DFT results

| Formula | System | Functional | Remark | Result |
|---|---|---|---|---|
| clean amorphous InGaZnO4 | surface In atom (bonded to 4 O, and to F of the adsorbate; 1.0 Å below the adsorbate-free surface's top heavy atom) beside intact adsorbed XeF2, surface concentration Γ = 0.86 nm⁻² | HSE06 ΔSCF on r2SCAN+rVV10 geometries | its lab check passed, but had no case like this; one small patch, and a learned potential made the glass; at best metastable, as a reacted form is lower | binding energy offset of the indium 3d5/2 photoemission peak from the substrate's own peak -0.30 eV |
| bare InP(110) | surface In atom (bonded to 3 P, and to C of the adsorbate; 0.1 Å below the adsorbate-free surface's top heavy atom) beside reacted GaMe3 (split into C2H6Ga (on P) and CH3 (on In)), coverage 0.68 per nm² | r2SCAN ΔSCF on r2SCAN+rVV10 geometries | its lab check passed, but had no case like this; other products may be lower | binding energy offset of the indium 3d5/2 photoemission peak from the substrate's own peak -0.39 eV; initial-state In 3d5/2 chemical shift referenced to the substrate signal -0.67 eV; relaxation contribution to the In 3d5/2 chemical shift with respect to the substrate peak 0.28 eV |
| adsorbate-free In2O3(111) in the bixbyite structure | surface In atom (bonded to 5 O, and to N of the adsorbate; 0.7 Å below the adsorbate-free surface's top heavy atom; one of 2 alike) beside the adsorbed product of the step SiMe3(NMe2) → SiMe3* + NMe2*, surface concentration Γ = 0.56 nm⁻² | HSE06 ΔSCF on r2SCAN+rVV10 geometries | its lab check passed, but had no case like this; the product may have lower forms | binding energy offset of the indium 3d5/2 photoemission peak from the substrate's own peak -0.30 eV |